DFT results

With r²SCAN+U, we obtain for attakolite (CaMnAl4SiO3(PO4)3(OH)5) an electron DOS effective mass of 0.80 m0, a CB effective density of states at 300 K of 1.8e+19 per cm³, a ΔE to next CB (same spin) of 0.04 eV, an effective hole mass for density of states calculations of 17 m0, an effective valence band density of states (300 K) of 1.7e+21 per cm³ and a valence-band separation Ev1 − Ev2 within the VBM spin channel of 0.61 eV.

With DFT (r2SCAN), we obtain for triclinic K2Np3O8(TeO3)2 (P-1, no. 2) an electron DOS effective mass of 14 m0, a CB effective density of states at 300 K of 1.3e+21 per cm³, a ΔE to next CB (same spin) of 0.02 eV, an effective hole mass for density of states calculations of 23 m0, an effective valence band density of states (300 K) of 2.8e+21 per cm³ and a valence-band separation Ev1 − Ev2 within the VBM spin channel of 0.08 eV.